| crystal | theory | remark | result |
|---|---|---|---|
| individual molybdenum adatom on a two-monolayer pseudomorphic platinum film on Ir(111) | transition-state theory on r²SCAN+rVV10 | not checked against measurements; functionals disagree on its spin; the added element's arrangement is assumed | single-path hopping rate in the most favourable direction at 25 °C 1.1e+09 s⁻¹; single-path hopping rate in the most favourable direction at 100 °C 5.2e+09 s⁻¹; single-path hopping rate in the most favourable direction at 250 °C 3.1e+10 s⁻¹; single-path hopping rate in the most favourable direction at 400 °C 8.3e+10 s⁻¹ |
| individual Cl atom on the (0001) surface of Co | transition-state theory on RPBE | the same calculation in r2SCAN+rVV10 missed its lab check on barriers; only a scale, as the barrier is under 3 kT | single-path hopping rate in the most favourable direction at 400 °C 2.4e+11 s⁻¹ |